Calculated properties

| compound | symmetry | system | method | remark | result | measured |
|---|---|---|---|---|---|---|
| WMo<sub>3</sub>S<sub>8</sub> | P-6m2 | neutral molybdenum monovacancy (V<sub>Mo</sub>) (site 1 of 2), supercell of 48 atoms | PBE+D3(BJ) | doubtful: the moment doesn't fit the electron count, so bands are partly filled on this k-mesh | net spin moment of the cell 1.804 μB; largest spin moment on one atom 0.246 μB | - |
| (110)-oriented HfZrN<sub>2</sub> surface | P4/mmm | 9.0 Å thick layer | DFT-LDA | doubtful: it includes the strain energy of another functional's geometry | surface energy 1.9 J/m² | - |
| TiNiGeSi | Pmn21 | (100) surface, 7.7 Å film | RPBE | - | work function 4.2 eV | - |
| (0001)-oriented Lu<sub>2</sub>O<sub>3</sub> surface | P-3m1 | 16.9 Å thick layer | HSE06@PBE | - | electron affinity 2.1 eV | Lu2O3 (Ia-3): electron affinity 2 eV |
| (10-10)-oriented WN surface | P6<sub>3</sub>mc | 5.0 Å thick layer | DFT-LDA | doubtful | density of states within about 0.4 eV of the Fermi level 0.781 states/eV per atom | - |
| chalcopyrite MgGeP<sub>2</sub> | - | - | GGA-PBE | - | volume 23 Å³ per atom | - |
| tetragonal PbTiO<sub>3</sub> | - | chlorine on the oxygen site (Cl<sub>O</sub>) (2-fold site), 1/18 substitution | GGA-PBE | - | net spin moment of the cell 1 μB; largest spin moment on one atom 0.166 μB | - |
| TaSSe | - | phosphorus on the sulfur site (P<sub>S</sub>) in a sheet, 1/12 substitution | PET-OMAD-S (machine-learned potential) | - | substitution energy 1.5 eV | - |
| (100)-oriented In<sub>2</sub>AlSb<sub>3</sub> surface | I-4m2 | 4.5 Å thick layer | GGA-PBEsol | - | mean distance to the nearest neighbour 2.714 Å; distance between the film's outermost nuclei 3.384 Å; shortest distance between two atoms 2.625 Å | - |
| δ-AuSn | P63/mmc | (10-10) surface, 18.8 Å film | DFT-LDA | doubtful | density of states within about 0.2 eV of the Fermi level 0.349 states/eV per atom | - |
| Ge<sub>2</sub>STe | R3m | nitrogen on the sulfur site (N<sub>S</sub>), 14.3% N doping | DFT-LDA | - | calculated widest gap near the Fermi level 0.547 eV; calculated gap between filled and empty levels 0.000 eV | - |
| SnSSe | - | two-dimensional (2D) nanosheet | GGA-PBE | doubtful | electron affinity 5.2 eV | - |